{"formula": "TaNi7P2", "sg": "I4/mmm", "xc": "DFT (r2SCAN)", "mean Bader atomic volume of tantalum [Å³]": 12.8, "mean Bader atomic volume of nickel [Å³]": 11.3, "mean Bader atomic volume of phosphorus [Å³]": 13.2}
{"formula": "tetragonal AgNa4", "sg": "I4_1/a", "xc": "DFT (r2SCAN)", "mean Bader atomic volume of sodium [Å³]": 17.3, "mean Bader atomic volume of silver [Å³]": 73.5}
{"formula": "Sc3MgGa12", "sg": "P4/mmm", "xc": "DFT (r2SCAN)", "mean Bader atomic volume of scandium [Å³]": 11.3, "mean Bader atomic volume of magnesium [Å³]": 5.9, "mean Bader atomic volume of gallium [Å³]": 19.5}
{"formula": "monoclinic AgIrCa4", "sg": "C2/c", "xc": "DFT (r2SCAN)", "mean Bader atomic volume of calcium [Å³]": 18.8, "mean Bader atomic volume of iridium [Å³]": 42.4, "mean Bader atomic volume of silver [Å³]": 56.1}
{"formula": "tetragonal ZnFrF4", "sg": "I4/mcm", "xc": "DFT (r2SCAN)", "mean Bader atomic volume of francium [Å³]": 36.4, "mean Bader atomic volume of zinc [Å³]": 7.5, "mean Bader atomic volume of fluorine [Å³]": 14.5}
{"formula": "tetragonal CoMg2La6N", "sg": "I4/m", "xc": "DFT (r2SCAN)", "mean Bader atomic volume of lanthanum [Å³]": 30.4, "mean Bader atomic volume of magnesium [Å³]": 39.2, "mean Bader atomic volume of cobalt [Å³]": 25.0, "mean Bader atomic volume of nitrogen [Å³]": 15.3}
{"formula": "rhombohedral HgK4P2", "sg": "R-3m", "xc": "r2SCAN+rVV10", "mean Bader atomic volume of potassium [Å³]": 25.4, "mean Bader atomic volume of mercury [Å³]": 42.1, "mean Bader atomic volume of phosphorus [Å³]": 48.2}
{"formula": "KNaReCl6", "sg": "P-31c", "xc": "r2SCAN+rVV10", "mean Bader atomic volume of potassium [Å³]": 21.5, "mean Bader atomic volume of sodium [Å³]": 9.2, "mean Bader atomic volume of rhenium [Å³]": 13.4, "mean Bader atomic volume of chlorine [Å³]": 33.5}
{"formula": "elpasolite CeNaCs2Br6", "xc": "r2SCAN+U", "mean Bader atomic volume of cesium [Å³]": 43.5, "mean Bader atomic volume of sodium [Å³]": 9.2, "mean Bader atomic volume of cerium [Å³]": 20.4, "mean Bader atomic volume of bromine [Å³]": 44.1}
{"formula": "cubic RhMg3Ba", "sg": "Pm-3m", "xc": "DFT (r2SCAN)", "mean Bader atomic volume of barium [Å³]": 32.3, "mean Bader atomic volume of magnesium [Å³]": 12.6, "mean Bader atomic volume of rhodium [Å³]": 64.7}
{"formula": "cubic LuLiRb2Cl6", "sg": "Fm-3m", "xc": "r2SCAN+rVV10", "mean Bader atomic volume of rubidium [Å³]": 28.2, "mean Bader atomic volume of lithium [Å³]": 3.6, "mean Bader atomic volume of lutetium [Å³]": 12.8, "mean Bader atomic volume of chlorine [Å³]": 31.5}
{"formula": "tetragonal Ni4MgSi2", "sg": "I4/mcm", "xc": "DFT (r2SCAN)", "mean Bader atomic volume of magnesium [Å³]": 6.1, "mean Bader atomic volume of nickel [Å³]": 13.4, "mean Bader atomic volume of silicon [Å³]": 13.6}
{"formula": "Zn2ScO2(PO4)", "sg": "C2/c", "xc": "DFT (r2SCAN)", "mean Bader atomic volume of zinc [Å³]": 11.1, "mean Bader atomic volume of scandium [Å³]": 8.4, "mean Bader atomic volume of phosphorus [Å³]": 2.6, "mean Bader atomic volume of oxygen [Å³]": 13.7}
{"formula": "trigonal FeLaTeO6", "sg": "P-31c", "xc": "r2SCAN+U", "mean Bader atomic volume of lanthanum [Å³]": 19.3, "mean Bader atomic volume of iron [Å³]": 7.6, "mean Bader atomic volume of tellurium [Å³]": 8.4, "mean Bader atomic volume of oxygen [Å³]": 14.5}
{"formula": "rhombohedral Ga2Au4MgLa", "sg": "R-3m", "xc": "DFT (r2SCAN)", "mean Bader atomic volume of lanthanum [Å³]": 21.6, "mean Bader atomic volume of magnesium [Å³]": 5.3, "mean Bader atomic volume of gold [Å³]": 25.0, "mean Bader atomic volume of gallium [Å³]": 15.7}
{"formula": "orthorhombic AuKO2", "sg": "Cmcm", "xc": "DFT (r2SCAN)", "mean Bader atomic volume of potassium [Å³]": 20.0, "mean Bader atomic volume of gold [Å³]": 22.2, "mean Bader atomic volume of oxygen [Å³]": 16.1}
{"formula": "triclinic Al2ZnSe3S", "sg": "P1", "xc": "DFT (r2SCAN)", "mean Bader atomic volume of zinc [Å³]": 14.3, "mean Bader atomic volume of aluminum [Å³]": 6.0, "mean Bader atomic volume of selenium [Å³]": 35.1, "mean Bader atomic volume of sulfur [Å³]": 31.9}
{"formula": "orthorhombic LiK3Te2", "sg": "Ibam", "xc": "r2SCAN+rVV10", "mean Bader atomic volume of potassium [Å³]": 25.2, "mean Bader atomic volume of lithium [Å³]": 4.3, "mean Bader atomic volume of tellurium [Å³]": 67.6}
{"formula": "trigonal NpSrCsBr6", "sg": "P-31c", "xc": "r2SCAN+U", "mean Bader atomic volume of cesium [Å³]": 41.5, "mean Bader atomic volume of strontium [Å³]": 19.8, "mean Bader atomic volume of neptunium [Å³]": 22.5, "mean Bader atomic volume of bromine [Å³]": 45.2}
{"formula": "triclinic C6H3CsN2O6", "sg": "P-1", "xc": "r2SCAN+rVV10", "mean Bader atomic volume of cesium [Å³]": 34.2, "mean Bader atomic volume of carbon [Å³]": 8.5, "mean Bader atomic volume of oxygen [Å³]": 15.5, "mean Bader atomic volume of nitrogen [Å³]": 7.2, "mean Bader atomic volume of hydrogen [Å³]": 4.4}
{"formula": "triclinic C8H18MnN16O6", "sg": "P-1", "xc": "r2SCAN+rVV10", "mean Bader atomic volume of manganese [Å³]": 10.2, "mean Bader atomic volume of carbon [Å³]": 8.5, "mean Bader atomic volume of oxygen [Å³]": 18.6, "mean Bader atomic volume of nitrogen [Å³]": 13.1, "mean Bader atomic volume of hydrogen [Å³]": 2.7}
{"formula": "orthorhombic HgLiNa2Br5", "sg": "Cmc2_1", "xc": "r2SCAN+rVV10", "mean Bader atomic volume of sodium [Å³]": 10.6, "mean Bader atomic volume of lithium [Å³]": 3.7, "mean Bader atomic volume of mercury [Å³]": 20.9, "mean Bader atomic volume of bromine [Å³]": 38.7}
{"formula": "monoclinic SrS3O9", "sg": "P2_1", "xc": "DFT (r2SCAN)", "mean Bader atomic volume of strontium [Å³]": 17.8, "mean Bader atomic volume of sulfur [Å³]": 7.3, "mean Bader atomic volume of oxygen [Å³]": 16.6}
{"formula": "monoclinic SnGeF6", "sg": "C2/m", "xc": "DFT (r2SCAN)", "mean Bader atomic volume of tin [Å³]": 19.1, "mean Bader atomic volume of germanium [Å³]": 5.4, "mean Bader atomic volume of fluorine [Å³]": 13.5}